Simulation summary

formula & space group & system & measured & method & result \\
\hline
kermesite (Sb$_2$OS$_2$) & P-1 & - & density = 4.5 g/cm³ (kermesite) & r2SCAN+rVV10 & mass per unit volume 4.83 g/cm³; E$_{hull}$ (compound itself excluded from the hull) -5 meV per atom; cohesive energy E$_c$ 3.62 eV/atom \\
Li$_2$AuSn & F-43m & - & - & r2SCAN meta-GGA & mass per unit volume 8.05 g/cm³; E$_{hull}$ (compound itself excluded from the hull) -56 meV per atom; cohesive energy E$_c$ 3.01 eV/atom; N(E$_F$) 0.24 per eV per atom \\
ordered Cd$_{0.8}$Zn$_{0.2}$S & R3m & - & - & r2SCAN+rVV10 & mass per unit volume 4.70 g/cm³; E$_{hull}$ (compound itself excluded from the hull) 24 meV per atom; cohesive energy E$_c$ 3.04 eV/atom \\
BaY$_2$ZnO$_5$ & Pnma & - & - & r2SCAN+rVV10 & mass per unit volume 6.21 g/cm³; E$_{hull}$ (compound itself excluded from the hull) -2 meV per atom; cohesive energy E$_c$ 6.21 eV/atom \\
Sr3GeO5 & I4cm & - & - & r2SCAN+rVV10 & mass per unit volume 5.26 g/cm³; E$_{hull}$ (compound itself excluded from the hull) 18 meV per atom; cohesive energy E$_c$ 5.52 eV/atom \\
CrTi$_2$O$_5$ & P-1 & - & - & r2SCAN+U & mass per unit volume 4.48 g/cm³; E$_{hull}$ (compound itself excluded from the hull) -1 meV per atom \\
LiThIr4 & F-43m & - & - & r2SCAN meta-GGA & mass per unit volume 15.91 g/cm³; E$_{hull}$ (compound itself excluded from the hull) -13 meV per atom; cohesive energy E$_c$ 6.57 eV/atom; N(E$_F$) 1.14 per eV per atom \\
CdBeS$_2$ & Pna2$_1$ & - & - & r2SCAN meta-GGA & mass per unit volume 4.03 g/cm³; E$_{hull}$ (compound itself excluded from the hull) 31 meV per atom; cohesive energy E$_c$ 3.68 eV/atom \\
CuZn$_2$GaSe$_4$ & I-4 & - & - & r2SCAN meta-GGA & mass per unit volume 5.41 g/cm³; E$_{hull}$ (compound itself excluded from the hull) 6 meV per atom; cohesive energy E$_c$ 3.18 eV/atom \\
Li$_4$Ni$_3$Ti$_5$O$_{16}$ & P2$_1$ & - & - & r2SCAN+U & mass per unit volume 4.04 g/cm³; E$_{hull}$ (compound itself excluded from the hull) 15 meV per atom \\
YMoN$_2$ & P-1 & - & - & r2SCAN meta-GGA & mass per unit volume 7.44 g/cm³; E$_{hull}$ (compound itself excluded from the hull) 160 meV per atom; cohesive energy E$_c$ 5.98 eV/atom \\
Tl$_2$CdGeTe$_4$ & I-42m & - & - & r2SCAN meta-GGA & mass per unit volume 6.96 g/cm³; E$_{hull}$ (compound itself excluded from the hull) -6 meV per atom; cohesive energy E$_c$ 2.62 eV/atom \\
Ti3CrAl2 & P-3m1 & no spin & - & r2SCAN meta-GGA & mass per unit volume 4.54 g/cm³; cohesive energy E$_c$ 4.40 eV/atom; N(E$_F$) 0.154 per eV per atom \\
LiSrBS$_3$ & Pnma & - & - & r2SCAN meta-GGA & mass per unit volume 2.75 g/cm³; E$_{hull}$ (compound itself excluded from the hull) -3 meV per atom; cohesive energy E$_c$ 4.51 eV/atom \\
CrSnSbO6 & P42nm & - & - & r2SCAN+U & mass per unit volume 6.38 g/cm³; E$_{hull}$ (compound itself excluded from the hull) -4 meV per atom \\
Dy$_2$FeCo$_3$ & R-3m & - & - & r2SCAN meta-GGA & mass per unit volume 9.99 g/cm³; E$_{hull}$ (compound itself excluded from the hull) 36 meV per atom; N(E$_F$) 0.53 per eV per atom \\
BiNiO$_4$ & I4$_1$md & - & - & r2SCAN+U & mass per unit volume 7.82 g/cm³; E$_{hull}$ (compound itself excluded from the hull) 97 meV per atom \\
La6TbSe8 & Fm-3m & - & - & r2SCAN+rVV10 & mass per unit volume 6.09 g/cm³; E$_{hull}$ (compound itself excluded from the hull) 12 meV per atom; N(E$_F$) 0.45 per eV per atom \\
Th$_3$Mn & Cmcm & - & - & r2SCAN meta-GGA & mass per unit volume 10.91 g/cm³; E$_{hull}$ (compound itself excluded from the hull) 104 meV per atom; cohesive energy E$_c$ 5.16 eV/atom; N(E$_F$) 1.25 per eV per atom \\
LaNb$_7$O$_{12}$ & P2$_1$/c & - & - & r2SCAN meta-GGA & mass per unit volume 6.53 g/cm³; E$_{hull}$ (compound itself excluded from the hull) -7 meV per atom; cohesive energy E$_c$ 6.95 eV/atom \\
Sr6Bi3O & Cmc21 & - & - & r2SCAN+rVV10 & mass per unit volume 4.96 g/cm³; E$_{hull}$ (compound itself excluded from the hull) 147 meV per atom; cohesive energy E$_c$ 3.58 eV/atom; N(E$_F$) 0.40 per eV per atom \\
Mg8Ga & I4/mmm & - & - & r2SCAN meta-GGA & mass per unit volume 2.28 g/cm³; E$_{hull}$ (compound itself excluded from the hull) 34 meV per atom; cohesive energy E$_c$ 1.86 eV/atom; N(E$_F$) 0.35 per eV per atom \\
LaSeI & R-3m & - & - & r2SCAN meta-GGA & mass per unit volume 4.86 g/cm³; E$_{hull}$ (compound itself excluded from the hull) 5 meV per atom; cohesive energy E$_c$ 4.66 eV/atom \\
YCo2Si2 & I4/mmm & - & - & r2SCAN+rVV10 & mass per unit volume 6.09 g/cm³; E$_{hull}$ (compound itself excluded from the hull) -95 meV per atom; cohesive energy E$_c$ 5.57 eV/atom; N(E$_F$) 0.42 per eV per atom \\